DFT results

* Li$_{3}$OCl (space group P6$_{3}$/mmc): r²SCAN density 1.66 g/cm³, energy above competing phases 189 meV/atom, cohesive energy 3.60 eV/atom
* Cd$_{2}$MnTe$_{3}$ (space group P3m1): r²SCAN density 5.40 g/cm³, energy above competing phases 12 meV/atom, cohesive energy 2.60 eV/atom
* BaTe$_{2}$ (space group I4/mcm): r²SCAN density 5.49 g/cm³, energy above competing phases -12 meV/atom, cohesive energy 3.62 eV/atom
* YCu2O4 (space group C2/c): r2SCAN+U density 6.11 g/cm³, energy above competing phases -43 meV/atom
* Ba (space group Fm-3m): r²SCAN density 3.40 g/cm³, cohesive energy 2.00 eV/atom, states at Fermi level 1.345 per eV per atom; vs experiment: Ba (Im-3m): density = 3.65 g/cm³ (293 K), cohesive energy = 42 kcal/mol (298 K)
* BaBi$_{2}$W$_{4}$O$_{16}$ (space group C2/c): r2SCAN+rVV10 density 7.98 g/cm³, energy above competing phases 24 meV/atom, cohesive energy 6.05 eV/atom
* Li$_{2}$BaGa$_{2}$Ge$_{2}$ (space group R$\bar{3}$m): r²SCAN density 5.04 g/cm³, energy above competing phases -18 meV/atom, cohesive energy 3.18 eV/atom, states at Fermi level 0.10 per eV per atom
* CdAlSbTe (space group R3m): r²SCAN density 5.04 g/cm³, energy above competing phases 18 meV/atom, cohesive energy 2.77 eV/atom
* CsNaZn$_{3}$O$_{4}$ (space group Cm): r²SCAN density 5.41 g/cm³, energy above competing phases 20 meV/atom, cohesive energy 3.49 eV/atom
* Sc$_{4}$SiN$_{3}$ (space group P6$_{3}$/mmc): HSE density 3.96 g/cm³, energy above competing phases 72 meV/atom
* CaAl12O19 (space group P63/mmc): r²SCAN density 3.79 g/cm³, energy above competing phases 3 meV/atom, cohesive energy 6.41 eV/atom; vs experiment: density = 3.79 g/cm³
* Mn$_{2}$InSn (space group I4mm): r²SCAN density 7.18 g/cm³, energy above competing phases 9 meV/atom, cohesive energy 3.08 eV/atom, states at Fermi level 0.26 per eV per atom
* La$_{2}$Ni$_{4}$Zn$_{5}$ (space group Fmmm): r²SCAN density 7.56 g/cm³, energy above competing phases 51 meV/atom, cohesive energy 3.40 eV/atom, states at Fermi level 0.51 per eV per atom
* CaRh$_{2}$Ge$_{2}$ (space group I4/mmm): r²SCAN density 7.27 g/cm³, energy above competing phases -108 meV/atom, cohesive energy 5.01 eV/atom, states at Fermi level 0.28 per eV per atom
* Sm$_{3}$Co$_{2}$Ge$_{3}$ (space group Cmcm): GGA-PBEsol density 8.46 g/cm³, energy above competing phases 32 meV/atom, states at Fermi level 0.73 per eV per atom
* Ta$_{11}$Al$_{4}$ (space group P2/m): r²SCAN density 13.42 g/cm³, energy above competing phases 26 meV/atom, cohesive energy 7.01 eV/atom, states at Fermi level 0.64 per eV per atom